Calculations on a substitutional Cd atom (Cd_Ge) in Ge (germanium) (in the q = -2 charge state) with DFT (PBEsol) yield a Cd–Ge interatomic distance (4 closest Ge neighbours) of 2.50 Å.